Within r²SCAN, VMn2As (No. 225) is found to have a N(E) within ~0.4 eV of E_F of 0.349 states/eV per atom.
Within optB88-vdW, Mg7Sn (No. 139) is found to have a N(E) within ~0.4 eV of E_F of 0.384 states/eV per atom.
Ti9Fe2Au16 (No. 12) (widely separated impurity pair) was studied in GGA-PBEsol, where its N(E) within ~0.4 eV of E_F equals 0.469 states/eV per atom and its pair interaction energy E_int (negative values indicate attraction) equals 0.420 eV.
Within r²SCAN, a nickel-on-iridium substitution in Y5Ir3 (No. 193) (1 out of 12) is found to have a N(E) within ~0.4 eV of E_F of 0.700 states/eV per atom.
Within GGA-PBEsol, ZrTiMo2Si4 (No. 25) is found to have a N(E) within ~0.4 eV of E_F of 0.635 states/eV per atom.
Within TASK, Sc2VPt9 (No. 123) is found to have a N(E) within ~0.4 eV of E_F of 0.632 states/eV per atom and a spin polarisation in the vicinity of the Fermi level of 28.58 %.
Ti8CN4 (No. 115) was studied in r2SCAN+rVV10, where its N(E) within ~0.4 eV of E_F equals 0.512 states/eV per atom.
Within r2SCAN+D3(BJ)-ATM, a platinum-on-rhodium substitution (next to 11 Nb and 3 Rh) in Nb13Rh3 (No. 38) (1 out of 6) is found to have a N(E) within ~0.4 eV of E_F of 0.795 states/eV per atom.
W substituting for Sb in Cu3SbS4 (P-43m) (1 in 4) was studied in GGA-PBEsol, where its N(E) within ~0.4 eV of E_F equals 0.291 states/eV per atom.
Ga substituting for Al (site 1 of 4) in SrLa3Al8 (P3m1) (1 in 24) was studied in rSCAN, where its N(E) within ~0.4 eV of E_F equals 0.572 states/eV per atom.
Within sX-LDA, Pt substituting for Ni in TiNi2Cu (P4/mmm) (25% Pt) is found to have a N(E) within ~0.4 eV of E_F of 0.380 states/eV per atom.
A neutral tantalum-on-molybdenum antisite in Ta2Mo (No. 164) (calculated in a cell of 36 atoms) was studied in GGA-PBEsol, where its N(E) within ~0.4 eV of E_F equals 0.974 states/eV per atom.